First-principles data

Hf2PtNiSn2 [R3m, No. 160]; PW91; orientationally averaged effective hole mass (harmonic average): 0.555 m0
ordered PbCd1.5Hg0.5SeTe2 [Cm, No. 8]; DFT (PBEsol); orientationally averaged effective hole mass (harmonic average): 0.465 m0; ΔE_mix vs. Cm PbCd2SeTe2 and Cm PbHg2SeTe2: -3.498 meV/atom